DFT results

* C at the Σ11 (113)[1-10] symmetric tilt grain boundary in fcc Rh, interstitial, 2.78 solute atoms per nm²: r2SCAN + Landauer transport (remark: this method missed its lab check on pure metals' clean boundaries) segregation-induced change in GB specific resistance 0.040 fΩ m², RA 0.235 fΩ m², electron reflection coefficient R (mean) 35.6 %, conductance per area from the Landauer formula 1.519 ×10¹⁵ S/m²
* C54 TiSi2 (131) twin boundary with Si substituting for Ti, 2.74 solute atoms per nm², with a the shortest axis and c the longest: LAK + Landauer transport (remark: the same calculation in r2SCAN missed its lab check on pure metals' clean boundaries; may not be converged) segregation-induced change in GB specific resistance -0.13 fΩ m², RA 1.78 fΩ m², electron reflection coefficient R (mean) 52.8 %, conductance per area from the Landauer formula 0.2965 ×10¹⁵ S/m²
* titanium substituted for nickel at the (110) twin boundary in MnP-structured NiSi, solute coverage 1.47 atoms/nm²: r2SCAN + Landauer transport (remark: this method missed its lab check on pure metals' clean boundaries; may not be converged) segregation-induced change in GB specific resistance 0.48 fΩ m², RA 1.65 fΩ m², electron reflection coefficient R (mean) 49.9 %, conductance per area from the Landauer formula 0.3029 ×10¹⁵ S/m²
* Ni at the Σ11 (113)[1-10] symmetric tilt grain boundary in fcc Cu, substituting for Cu, 4.72 solute atoms per nm²: PBEsol + Landauer transport (remark: the same calculation in r2SCAN missed its lab check on pure metals' clean boundaries; the solute hardly binds there; the solute's site lies off the boundary plane; may not be converged) segregation-induced change in GB specific resistance 0.066 fΩ m², RA 0.131 fΩ m², electron reflection coefficient R (mean) 13.0 %, conductance per area from the Landauer formula 0.9891 ×10¹⁵ S/m²
* Cl at the asymmetric 70° grain boundary (10 -6 -4 1)/(8 -6 -2 -9) in hcp Ru, lowest arrangement found, 7.94 solute atoms per nm²: PBEsol + Landauer transport (remark: the same calculation in r2SCAN missed its lab check on pure metals' clean boundaries; the solute changed the boundary's structure; a lower structure may exist; without spin, though a magnetic state lies lower) segregation-induced change in GB specific resistance 0.539 fΩ m², RA 1.30 fΩ m², average reflection probability R for electrons incident from the (10 -6 -4 1) grain 65.0 %, average reflection probability R for electrons incident from the (8 -6 -2 -9) grain 69.3 %, conductance per area from the Landauer formula 0.5158 ×10¹⁵ S/m²
* Σ3 (111) symmetric tilt grain boundary about the [1-10] axis in CsCl-type NiAl, with an interstitial B, solute coverage 7.04 atoms/nm²: r2SCAN + Landauer transport (remark: this method missed its lab check on pure metals' clean boundaries; the solute changed the boundary's structure; may not be converged) segregation-induced change in GB specific resistance 0.448 fΩ m², RA 1.15 fΩ m², electron reflection coefficient R (mean) 55.3 %, conductance per area from the Landauer formula 0.4823 ×10¹⁵ S/m²
* CsCl-type RuAl Σ3 (112)[1-10] symmetric tilt boundary with Mn replacing Ru, solute coverage 2.29 atoms/nm²: r2SCAN + Landauer transport (remark: this method missed its lab check on pure metals' clean boundaries; what a magnetic solute adds depends strongly on the functional; may not be converged) segregation-induced change in GB specific resistance 0.337 fΩ m², RA 0.992 fΩ m², electron reflection coefficient R (mean) 57.6 %, conductance per area from the Landauer formula 0.5803 ×10¹⁵ S/m²
* Al substituting for Sc at the Σ5 (210)[001] symmetric tilt grain boundary in L12 Al3Sc, solute coverage 0.89 atoms/nm²: PBEsol + Landauer transport (remark: the same calculation in r2SCAN missed its lab check on pure metals' clean boundaries; may not be converged) segregation-induced change in GB specific resistance 0.18 fΩ m², RA 1.66 fΩ m², electron reflection coefficient R (mean) 48.9 %, conductance per area from the Landauer formula 0.2956 ×10¹⁵ S/m²
* interstitial carbon at the asymmetric Σ27 grain boundary (1 -4 1)/(-11 -4 5) in body-centred cubic molybdenum (35.4° misorientation), site 50 of 67, sorted from most to least stable with an ML potential, 0.79 solute atoms nm⁻²: r2SCAN + Landauer transport (remark: this method missed its lab check on pure metals' clean boundaries) segregation-induced change in GB specific resistance 0.061 fΩ m², RA 1.00 fΩ m², average reflection probability R for electrons incident from the (1 -4 1) grain 55.4 %, average reflection probability R for electrons incident from the (-11 -4 5) grain 54.7 %, conductance per area from the Landauer formula 0.5479 ×10¹⁵ S/m²
* θ-CuAl2 (101)[010] STGB containing Ni substituted for Al, solute coverage 1.08 atoms/nm²: PBEsol + Landauer transport (remark: the same calculation in r2SCAN missed its lab check on pure metals' clean boundaries; a lower structure of the clean boundary exists; may not be converged) segregation-induced change in GB specific resistance -0.039 fΩ m², RA 0.598 fΩ m², electron reflection coefficient R (mean) 37.7 %, conductance per area from the Landauer formula 0.6302 ×10¹⁵ S/m²
* interstitial B at the Σ11 (113)[1-10] symmetric tilt grain boundary in fluorite CoSi2, 2.13 solute atoms per nm²: LAK + Landauer transport (remark: the same calculation in r2SCAN missed its lab check on pure metals' clean boundaries; may not be converged) segregation-induced change in GB specific resistance 1.11 fΩ m², RA 3.17 fΩ m², electron reflection coefficient R (mean) 71.6 %, conductance per area from the Landauer formula 0.2258 ×10¹⁵ S/m²
* Sn segregated at the fcc Ir Σ5 (210)[001] symmetric tilt GB, substitutional solute on the Ir site, 1.21 atoms nm⁻²: LAK + Landauer transport (remark: the same calculation in r2SCAN missed its lab check on pure metals' clean boundaries; may not be converged) segregation-induced change in GB specific resistance 0.079 fΩ m², RA 0.564 fΩ m², electron reflection coefficient R (mean) 53.2 %, conductance per area from the Landauer formula 0.9444 ×10¹⁵ S/m²
* O solute occupying an interstitial site at a Σ75 (3 -4 0)/(2 -11 10) asymmetric boundary in bcc W, θ = 52.2°, site 15 of 117, sorted from most to least stable with an ML potential, 0.66 solute atoms nm⁻²: PBEsol + Landauer transport (remark: the same calculation in r2SCAN missed its lab check on pure metals' clean boundaries) segregation-induced change in GB specific resistance 0.013 fΩ m², RA 1.49 fΩ m², average reflection probability R for electrons incident from the (3 -4 0) grain 56.8 %, average reflection probability R for electrons incident from the (2 -11 10) grain 57.4 %, conductance per area from the Landauer formula 0.3832 ×10¹⁵ S/m²